We ran DFT-HSE06 on ordered In0.5Ga0.5As (P3m1) and found that its computed bandgap energy is 0.4 eV. Experiment gives In0.5Ga0.5As (alloy, F-43m) a band gap of 0.72 eV (polycrystal, 300 K, direct, n = 5e16 to 2.5e18 cm-3, photoconductivity).